Simulation summary

C5H9CdClN2S3 (P-1), (010) surface, ending in S over C, H, H and H, from the bulk band edges
functional: HSE
ionization potential: 7.33 eV

Ho(OH)3 (P63/m), (10-11) surface, ending in half a plane of H over O, half a plane of H and O, from the bulk band edges
functional: r²SCAN
remark: 4f levels left out
ionization potential: 5.27 eV

BeCd2O3 (Cmc21), (110) slab, O termination above CdBeO, from the bulk band edges
functional: r²SCAN
ionization potential: 6.34 eV

TmLaO3 (Pnma), (001) slab, 2 O termination above O, from the bulk band edges
functional: HSE
remark: 4f levels left out
ionization potential: 6.32 eV

NdKGeS4 (P21), (001) slab, K termination above S, from the bulk band edges
functional: r²SCAN+rVV10
remark: 4f levels left out
ionization potential: 4.51 eV

Cu2SiSe3 (Cc), (010) surface, ending in CuSiSe2 over CuSe, from the bulk band edges
functional: r²SCAN
ionization potential: 5.01 eV

Cu2CsBr3 (Cmcm), (110) slab, Br termination above Cs, from the bulk band edges
functional: HSE
ionization potential: 5.26 eV

ZrSrF6 (Cmme), (110) slab, F termination above F and F, from the bulk band edges
functional: HSE
ionization potential: 10.48 eV